DFT results

- C40 CrSi2 (space group P6222), (0001) surface, 8.4 Å film: DFT-LDA (remark: doubtful: it includes the strain energy of another functional's geometry) surface energy per unit area 2.24 J m-2
- gold vanadium selenide (Au3VSe4) (space group #215): RS-DDH calculated maximum gap around the Fermi energy 1.249 eV, calculated ε(lowest unoccupied) − ε(highest occupied) 1.249 eV
- Ti2Ta2CoAl7 intermetallic (space group #44), neutral H at an interstitial site (H(i)), 24 atoms per supercell: r²SCAN maximum host-atom displacement 0.095 angstrom
- SnGe4Si9 (space group #160), neutral Ge vacancy (V(Ge)) (next to 1 Ge and 3 Si), 42 atoms per supercell: DFT-LDA density of states within about 0.4 eV of the Fermi energy 0.154 states/eV per atom
- VCr intermetallic (space group #65), (010) facet, 8.3 Å thin film: GGA-PBEsol density of states within about 0.2 eV of the Fermi energy 0.989 states/eV per atom
- SrPd5Bi2 intermetallic, slab model of the (001) surface, roughly 12 angstroms thick, using the ordered phase's crystallographic axes, outermost bismuth atoms replaced by antimony: HSE calculated bandgap 0.00 eV
- potassium rhodium selenide (KRhSe2) (space group #166), (11-20) facet, 3.9 Å thin film: r²SCAN surface energy per unit area 0.54 J m-2
- Fe3Pt2Ni3 intermetallic (space group #47), neutral Fe vacancy (V(Fe)) (site 1 of 3), 32-atom supercell, referenced to the pure elements: r²SCAN defect formation enthalpy ΔHf 1.60 eV
- β-PbO2 (space group #136): HSEsol calculated maximum gap around the Fermi energy 0.432 eV, calculated ε(lowest unoccupied) − ε(highest occupied) 0.432 eV; vs experiment: optical gap = 1.7 eV (β)
- tantalum selenide (Ta2Se) (space group #129), As-on-Ta substitution (As(Ta)) (14-fold site), 1 of 16 replaced: r²SCAN density of states within about 0.4 eV of the Fermi energy 0.537 states/eV per atom
- hafnon (HfSiO4), Ir-on-Si substitution (Ir(Si)), 1 of 8 replaced: HSE a 6.599 angstrom, lattice constant c 6.065 angstrom, avg. dopant–NN distance (4 neighbors) 1.858 angstrom, change in average atomic volume 2.021 %
- Ba2HfS2Se2 (space group I4/mmm), (100) surface, 9.8 Å film: GGA-PBEsol surface energy per unit area 0.52 J m-2
- cubic SrFeO3: HSE density of states within about 0.4 eV of the Fermi energy 0.090 states/eV per atom, spin polarisation of the electronic states near the Fermi level 98.94 %, max. atomic spin moment ms 3.628 μB; vs experiment: ordered moment = 2.7 μB (cubic perovskite, for Fe, spiral order, near-stoichiometric oxygen)
- thallium copper titanium telluride (TlCuTiTe3) (space group #11), (010) facet, 5.8 Å thin film: r²SCAN average nearest-neighbor distance 2.702 angstrom, film thickness measured between the outermost atomic centers 4.850 angstrom, minimum distance between any two atoms 2.473 angstrom
- Co3CSn (space group R-3m): r²SCAN mean atomic volume 11.2 Å³/atom
- zirconium platinum silicide (ZrPtSi) (space group #186), neutral Pt vacancy (V(Pt)), 36 atoms per supercell: r²SCAN average outward movement of the atoms coordinating the defect site -0.093 angstrom, maximum host-atom displacement 0.248 angstrom